First-principles data

Calculations on a neutral Al-on-As antisite (site 1 of 6) in In5AlAs6 (P1) (36-atom cell) with r2SCAN yield a calculated gap between filled and empty levels of 0.000 eV.
With PBE, we obtain for fluorite-type AuIn2 (1 1 0) (7.1 Å film) a mean distance to the nearest neighbour of 2.877 Å, a distance between the film's outermost nuclei of 4.969 Å and a shortest distance between two atoms of 2.840 Å.
Calculations on a nanosheet of BC8 (close pair) with PBE yield a lattice constant a of 7.548 Å, a height between the outermost atoms of 0.000 Å and a shortest distance between the two B atoms of 1.586 Å.
Calculations on intermetallic Sc3Pb (1 0 0) (I4/mmm, #139) (4.3 Å film) with BLYP yield a surface energy of 0.92 J/m².